DFT results

Within HSE06 on r2SCAN geometries, a Ga atom (bonded to 4 O; 3.90 Å from the defect) at an O vacancy (charge 0; the missing O was bonded to 1 Ga and 3 Zn; nearest metals Zn at 1.5 Å, Ga at 2.2 Å, Zn at 2.4 Å, Zn at 2.6 Å and Ga at 3.1 Å) in amorphous mixed oxide of indium, gallium and zinc in the atomic proportions 1:3:6 (remark: such values missed their lab check; a learned potential made the glass; it may ionize in a larger cell) is found to have a C_Q (e²qQ/h) of ⁷¹Ga of 12.2 MHz. An ordered monolayer of the phosphonic acid C11H25O4P (R-PO(OH)2 → RPO3H* + ½ H2, R = 11-hydroxyundecyl) on bare (100) surface of TiN (3.74 molecules per nm², 1 per cell) was studied in optB88-vdW on rev-vdW-DF2 geometries (remark: not checked against measurements), where its reaction energy per molecule relative to the uncoated surface and gas-phase molecules (negative = favorable) equals -4.58 eV.